Simulation summary

a 4-atom Ni cluster on bare RuO2(110), lowest form found, unreacted with the surface; DFT (PBEsol) (remark: the same calculation in r2SCAN+rVV10 missed its lab check; rests on an intact structure that is metastable against reacting with the surface; the program warned about an electronic state; the slab's magnetism may be an artefact); E_frag (2 + 2 atoms, fragments adsorbed) 1.37 eV